First-principles data

Crystal & Space group & System & Method & Result \\
\hline
Sr$_{2}$ZnGe$_{2}$Si & P6$_{3}$/mmc & - & DFT (r2SCAN) & plasma frequency 1.10 eV; rms Fermi velocity 3.90 ×10⁵ m/s; resistivity times mean free path 178 ×10⁻¹⁶ Ω m²; lowest plasma frequency 0.79 eV; highest plasma frequency 1.23 eV; resistivity times mean free path along best axis 149 ×10⁻¹⁶ Ω m² \\
GeRuTe & P21/c & - & DFT (r2SCAN) & electrons per atom (filled shells, Ge 4s) 1.5; band centre from the valence band top (filled shells, Ge 4s) -7.92 eV; electrons per atom (filled shells, Ge 4p) 2.6; band centre from the valence band top (filled shells, Ge 4p) -2.86 eV; electrons per atom (filled shells, Ru 4d) 7.5; band centre from the valence band top (filled shells, Ru 4d) -2.12 eV \\
Sc$_{3}$Ti$_{2}$TaN$_{6}$ & C2/m & - & DFT (r2SCAN) & interband ε2 (0.5 eV) 37; interband ε2 (0.75 eV) 8.1; interband ε2 (1 eV) 12; interband ε2 (1.25 eV) 13; interband ε2 (1.5 eV) 6.1; interband ε2 (2 eV) 3.0 \\
Fe$_{14}$NiIr & Cmmm & iridium-193 Mössbauer spectra & DFT (r2SCAN) & isomer shift against Ir metal (Ir) 1.10 mm/s \\
Rb$_{2}$AuTaS$_{4}$ & Fddd & - & r2SCAN+rVV10 & quadrupole coupling size (Ta) 388 MHz; highest NQR line (Ta) 77.8 MHz; field gradient Vzz (S) 7.81 ×10²¹ V/m²; field gradient's asymmetry (S) 0.36; quadrupole coupling size (S) 13.1 MHz; highest NQR line (S) 6.69 MHz \\
Zr$_{2}$ZnC & R-3m & - & DFT (r2SCAN) & unscreened plasma energy of free electrons 3.75 eV; least unscreened plasma energy over polarisations 2.89 eV; lowest plasmon 15.81 eV; sunlight absorbed by an opaque piece 49 %; daylight through a 10 nm film 36 %; width of hyperbolic range 0.00 eV \\
Sr$_{2}$HgO$_{2}$Br$_{2}$ & C2/m & - & r2SCAN shifted to the HSE06 gap & refractive index at long wavelengths 1.91; electronic permittivity 3.64; refractive index at 589 nm 1.95; birefringence at long wavelengths 0.082; birefringence at 589 nm 0.090; Abbe number 32 \\
TlMgVCl$_{6}$ & C2/c & - & r2SCAN+U+rVV10 & electrons per atom (filled shells, Tl 6s) 2.0; band centre from the valence band top (filled shells, Tl 6s) -3.06 eV; electrons per atom (filled shells, Tl 6p) 0.7; electrons per atom (filled shells, V 3d) 3.4; band centre from the valence band top (filled shells, V 3d) -1.89 eV; electrons per atom (filled shells, Cl 3p) 5.5 \\